First-principles data

At the HSE level, MoNb3S7Se [R3m] shows a density of states within about 0.4 eV of the Fermi energy of 0.474 states/eV per atom.
According to r²SCAN, GaReSi (110) [P4/nmm] (6.7 Å thick film) has a mean NN distance of 2.518 Å, a geometric slab thickness excluding atomic radii of 4.775 Å and a closest atom–atom distance of 2.430 Å.
At the r2SCAN+SOC level, the (100) surface of Nb3N [Pnma] (8.2 Å film) shows an E_vac − E_F of 3.62 eV.
According to r2SCAN+rVV10, a sheet of BeTlSbCl6 [P3] (2 layers) has a calculated E_g^dir of 3.020 eV.
At the r²SCAN level, the neutral point defect Va_V (next to 6 S) in ordered WVS3.5Se0.5 [P3m1] (36-atom supercell) shows a density of states within about 0.4 eV of the Fermi energy of 0.168 states/eV per atom and a max. atomic spin moment m_s of 0.957 μB.
At the r²SCAN level, CoFe2Mn2 [Cm] shows a density of states within about 0.4 eV of the Fermi energy of 1.451 states/eV per atom.
At the r²SCAN level, Bi3Zr4Y4Sb [Amm2] shows a mean nearest-neighbour (NN) distance of bismuth for a coordination number of 9 of 3.147 Å.
At the GGA-PBEsol level, the point defect Mn_Fe (site 2 of 4) in SnFe8Hf3 [Cm] (on 1 of 24 sublattice sites) shows a density of states within about 0.4 eV of the Fermi energy of 0.835 states/eV per atom, a degree of spin polarisation around E_F of 0.45 %, a M_tot per cell of 38.53 μB and a max. atomic spin moment m_s of 1.825 μB.
According to HSE, the neutral point defect Va_O (3-fold site) in Li2SO4 [Cmcm] (42-atom supercell) (remark: doubtful: a label or description may not fit the structure that was computed) has an average nearest-neighbor outward relaxation at the defect site of -0.091 Å.
According to HISS, the (100) surface of GaAlBAs3 [Imm2] (9.4 Å film) has a calculated energy band gap of 0.84 eV.
According to MACE-MPA-0 (machine-learned potential), Ag substituting for Cu in Na5CuO2S [P4/mmm] (1 in 4) has an energy of substitution of 0.73 eV.
According to HSE, a Zn-for-B substitution (next to 4 N) in B<sub>5</sub>N<sub>3</sub>P<sub>2</sub> [Imm2] (1 in 35) (remark: doubtful: it includes the strain energy of another functional's geometry) has an energy of substitution of 1.35 eV.